[MACE-MPA-0+D3(BJ) (machine-learned potential)] LaNaO₆Zr₂ (Amm2, No. 38): formation energy = -3.32 eV/atom
[PBE+U] EuCo2C2 (I4/mcm): formation energy = 0.17 eV/atom
[PBE+D3(BJ)] AuBiFN (P3m1, No. 156): formation energy = 0.13 eV/atom
[LAK] Sr2TiNbO6 (P4/mmm) (remark: doubtful: it includes the strain energy of another functional's geometry): formation energy = -3.27 eV/atom
[PBE] HfN₄TiZr₂ (Imma, No. 74), ordered Imma structure with 62% unlike-atom pairs: formation energy = -1.73 eV/atom
[PBEsol] CHfMo (P31m, No. 157): formation energy = -0.51 eV/atom
[PBEsol] HgSe₂Zn (P3m1, No. 156): formation energy = -0.41 eV/atom
[PW91] C₄NbZr₃ (Pm3̄m, No. 221): formation energy = -0.89 eV/atom
[SCAN] Sn4SSe3 (Pm) (remark: doubtful: it includes the strain energy of another functional's geometry): formation energy = -0.42 eV/atom
[RPBE] clinoenstatite-type magnesium metagermanate (remark: doubtful: it includes the strain energy of another functional's geometry): formation energy = -1.93 eV/atom [experiment: MgGeO3 (phase not stated): formation enthalpy = -1208.3 kJ/mol (298 K)]
[LDA] MgCo₂O₄ (magnesium cobaltite) (Pmmn, No. 59) (remark: doubtful: it includes the strain energy of another functional's geometry): formation energy = -1.72 eV/atom
[SevenNet-l3i5 (machine-learned potential)] C₃Ge₂Si₅ (P3m1, No. 156): formation energy = 0.08 eV/atom
[MACE-MPA-0 (machine-learned potential)] Re2SSe2Te (P-3m1) (remark: doubtful: it includes the strain energy of another functional's geometry): formation energy = -0.04 eV/atom
[LDA] Fe₂Ga₄Ge₄NbW (I4̄2m, No. 121) (remark: not the ground state): formation energy = -0.07 eV/atom
[LDA] In₂Ni₈Se (P4/mmm, No. 123): formation energy = -0.13 eV/atom
[PBE+D3] MgSe₂Zn (P3m1, No. 156), ordered P3m1 structure with 38% unlike-atom pairs (remark: doubtful: it includes the strain energy of another functional's geometry): formation energy = -0.93 eV/atom